Simulation summary

Q: What does GGA-PBE give for TaBe3B2 (P6/mmm)?
A: The volume per atom is 8.5 Å^3/atom.

Q: What does r²SCAN give for the Rb-Hg compound RbHg2 (Fd-3m, no. 227)?
A: The volume per atom is 32.6 Å^3/atom.